{"compound": "C10H8FNO4", "space_group": "P-1", "method": "r2SCAN+rVV10", "mean electron mass [m_e]": 8.50}
{"compound": "TaAlSi", "space_group": "Fdd2", "method": "DFT-r2SCAN", "calculated band gap [eV]": 0.00}
{"compound": "tetragonal Cu₃Zn", "space_group": "I4/mmm", "method": "DFT-r2SCAN", "states at the Fermi level per eV per atom of its element (Cu 3d)": 0.088, "states at the Fermi level per eV per atom of its element (Zn 3d)": 0.008}
{"compound": "TlEu2Se3", "space_group": "Immm", "method": "r2SCAN+rVV10", "sizes of spin moments (with spin-orbit coupling, Eu) [μB]": 6.59, "sizes of spin moments (with spin-orbit coupling, Se) [μB]": 0.11, "net spin moment (with spin-orbit coupling) [μB per formula unit]": 12.97}
{"compound": "hexagonal ScCu₆Ga₄", "space_group": "P6̄m2", "method": "DFT-r2SCAN", "states at the Fermi level per eV per atom of its element (Sc 3d)": 0.91, "states at the Fermi level per eV per atom of its element (Cu 3d)": 0.099, "states at the Fermi level per eV per atom of its element (Ga 4s)": 0.048, "states at the Fermi level per eV per atom of its element (Ga 4p)": 0.37}
{"compound": "tetragonal Sr₂Ni₄AlGe₃", "space_group": "P4̄m2", "method": "DFT-r2SCAN", "elastic constant (C11) [GPa]": 158, "elastic constant (C12) [GPa]": 48.8, "elastic constant (C13) [GPa]": 75.1, "elastic constant (C33) [GPa]": 119, "elastic constant (C44) [GPa]": 56.2, "elastic constant (C66) [GPa]": 30.0}
{"compound": "Ce2Fe2O3S2", "space_group": "I4/mmm", "method": "DFT-r2SCAN", "density [g/cm³]": 6.05}
{"compound": "triclinic SrCeEuNbO₆", "space_group": "P1̄", "method": "r2SCAN+U", "field gradient Vzz (Sr) [×10²¹ V/m²]": -5.12, "field gradient's asymmetry (Sr)": 0.50, "quadrupole coupling size (Sr) [MHz]": 37.8, "highest NQR line (Sr) [MHz]": 6.17, "field gradient Vzz (Eu) [×10²¹ V/m²]": -12.6, "field gradient's asymmetry (Eu)": 0.52}